MoVO5, freestanding sheet, uniaxially strained in-plane by -2%, normal to a shortest lattice vector
functional: DFT (PBEsol)
theoretical band gap: 0.0 eV

hexagonal AlBNP [P-6m2, no. 187], +3% axial strain along [11-20] at fixed cross-section
functional: PBE0@PBE
theoretical band gap: 1.0 eV

rhombohedral TiCaO3 [R3m, no. 160]
functional: HSE06+D3(BJ)-ATM
theoretical band gap: 3.9 eV
observed: TiCaO3 (Pnma): band gap = 3.4 eV (n-type)

tetragonal RbGeBr2I [P4/mmm, no. 123], at 2 GPa
functional: DFT (PBEsol)
theoretical band gap: 0.0 eV

cubic Cd2RhMn [Fm-3m, no. 225]
functional: DFT (PBE)
theoretical band gap: 0.0 eV

orthorhombic NiCoScY [Pmc21, no. 26]
functional: TPSS
theoretical band gap: 0.0 eV

tetragonal WP [I41md, no. 109]
functional: HSE06 hybrid DFT
theoretical band gap: 0.0 eV
observed: WP (B31, Pnma): band gap = 0 eV (a metal, no gap)

calcite-type SrCO3, +3% axial strain in the [1-100] direction
functional: HSE06@PBE
theoretical band gap: 6.6 eV